Calculated properties

At the HISS level, a Zr dopant on a Ti site in trigonal TiTaN (space group P3m1, #156) (doped with 11.1% zirconium) shows a near-Fermi-level density of states (DOS, window half-width ≈ 0.4 eV) of 0.195 states/eV per atom.
At the HSE06 level, a neutral Y vacancy in rhombohedral LaYP2 (space group R-3m, #166) (supercell size: 28 atoms) shows a near-Fermi-level density of states (DOS, window half-width ≈ 0.4 eV) of 0.361 states/eV per atom.
At the HSE06 level, neutral Cu in an interstitial position in orthorhombic Sc5SbBi4 (space group Immm, #71) (supercell size: 30 atoms) shows a near-Fermi-level density of states (DOS, window half-width ≈ 0.4 eV) of 0.166 states/eV per atom.
According to r²SCAN, a Pb dopant on a Sn site (site 3 of 3) in monoclinic Sn5BiSe6 (space group C2/m, #12) (site fraction 1/20) (remark: doubtful: the cells may differ in a second way, such as a distortion that only some of them made, so their differences needn't come from the stated change) has a near-Fermi-level density of states (DOS, window half-width ≈ 0.4 eV) of 0.329 states/eV per atom.
According to PBEsol, a Ni dopant on an Au site (next to 9 Au and 1 In) in tetragonal Au5In (space group P4/mmm, #123) (site fraction 1/20) has a near-Fermi-level density of states (DOS, window half-width ≈ 0.4 eV) of 0.394 states/eV per atom.
At the HSE06 level, orthorhombic LaNiRuGe2 (space group F222, #22) shows a near-Fermi-level density of states (DOS, window half-width ≈ 0.4 eV) of 0.348 states/eV per atom, an isotropic shear modulus μ (Hill approximation) of 78.72 GPa, a Hill-averaged Young's modulus of 194.9 GPa, an elastic stiffness coefficient c11 of 230.5 GPa, an elastic stiffness coefficient c12 of 87.93 GPa and an elastic stiffness coefficient c13 of 83.48 GPa.
At the LDA+SOC level, MnIr2Al3 (space group P4/mmm) shows a near-Fermi-level density of states (DOS, window half-width ≈ 0.4 eV) of 0.389 states/eV per atom, a highest spin moment of any atom of 2.129 μB and a maximum absolute local orbital moment of 0.048 μB.
According to rVV10, a Mo dopant on a Ti site in 1T-titanium(IV) sulfide (site fraction 1/9) (remark: doubtful: the moment doesn't fit the electron count, so bands are partly filled on this k-mesh) has a near-Fermi-level density of states (DOS, window half-width ≈ 0.4 eV) of 0.362 states/eV per atom, a spin polarization around the Fermi energy of 12.65 %, a total spin moment ms of the cell of 1.369 μB and a highest spin moment of any atom of 0.745 μB.
According to v2-sregTM, trigonal NiCu2 (space group P-3m1, #164) has a near-Fermi-level density of states (DOS, window half-width ≈ 0.4 eV) of 0.674 states/eV per atom.
According to r²SCAN, Zr3Ir2NiZnAl2 (space group Cm) has a near-Fermi-level density of states (DOS, window half-width ≈ 0.4 eV) of 0.545 states/eV per atom.
According to PBEsol, a Sb dopant on a Sn site in triclinic La8CuSn2 (space group P-1, #2) (site fraction 1/6) has a near-Fermi-level density of states (DOS, window half-width ≈ 0.4 eV) of 1.189 states/eV per atom.
According to PBEsol, an Ag dopant on an Au site (site 5 of 7) in monoclinic Pd2Au7CuSn6 (space group Pm, #6) (doped with 14.3% silver) (remark: doubtful: the cells may differ in a second way, such as a distortion that only some of them made, so their differences needn't come from the stated change) has a near-Fermi-level density of states (DOS, window half-width ≈ 0.4 eV) of 0.355 states/eV per atom.